Calculated properties

monoclinic strontium mercury titanium oxide SrHgTi2O6 (C2/c) was studied in DFT (r2SCAN), where its nearest neighbours (Ti–O) equals 1.76 Å, its nearest neighbours (Hg–O) equals 2.03 Å and its nearest neighbours (Sr–O) equals 2.49 Å.
Within DFT (r2SCAN), La2ScAl3 (R-3m) is found to have a plasma frequency of 2.66 eV, a rms Fermi velocity of 3.91 ×10⁵ m/s, a resistivity times mean free path of 28.5 ×10⁻¹⁶ Ω m², a lowest plasma frequency of 2.18 eV, a highest plasma frequency of 2.87 eV and a resistivity times mean free path along best axis of 25.0 ×10⁻¹⁶ Ω m².